Calculated properties

compound	case	functional	result
gaseous TeH(CF3)	-	PBE0-D3(BJ)	Te-H internuclear separation (center-ligand) 1.657 angstrom; Te-C internuclear separation (center-ligand) 2.173 angstrom; IAO atomic charge at the Te centre 0.17 e; q$_{Bader}$(Te), central atom 0.52 e
gaseous TeH(SMe)	name: hydrido(methanethiolato)tellurium	ωB97X-D3(BJ)	center-to-ligand Te-H separation 1.657 angstrom; distance between Te and S 2.349 angstrom; H–Te–S angle 96 deg
gaseous TeH⁺	triplet, cation of: tellurium monohydride	ωB97X-D3(BJ)	distance between Te and H 1.661 angstrom
gaseous TeH(NEt2)	-	PBE0-D3(BJ)	Te-H internuclear separation (center-ligand) 1.678 angstrom; Te-N internuclear separation (center-ligand) 2.016 angstrom; IAO atomic charge at the Te centre 0.31 e; q$_{Bader}$(Te), central atom 0.66 e
gaseous TeH(iPr)	name: hydrido(isopropyl)tellurium	ωB97X-D3(BJ)	center-to-ligand Te-H separation 1.652 angstrom; center-to-ligand Te-C separation 2.148 angstrom; C–Te–H angle 94 deg
gaseous TeH(OEt)⁻	doublet, anion of: ethoxohydridotellurium	ωB97X-D3(BJ)	center-to-ligand Te-H separation 1.656 angstrom; distance between Te and O 2.399 angstrom; H–Te–O angle 80 deg
gaseous TeH(SiMe3)	-	PBE0-D3(BJ)	Te-H internuclear separation (center-ligand) 1.659 angstrom; Te-Si internuclear separation (center-ligand) 2.519 angstrom; IAO atomic charge at the Te centre -0.15 e; q$_{Bader}$(Te), central atom -0.31 e
gaseous TeH(nPr)	-	PBE0-D3(BJ)	Te-H internuclear separation (center-ligand) 1.658 angstrom; Te-C internuclear separation (center-ligand) 2.157 angstrom; IAO atomic charge at the Te centre 0.12 e; q$_{Bader}$(Te), central atom 0.39 e